| Compound | Functional | n-type Schottky barrier [eV] |
|---|---|---|
| LiTaO3(10−10) (lithium niobate type) covered by Cr(110) | r2SCAN+rVV10 with HSE06 band edges | 0.630 |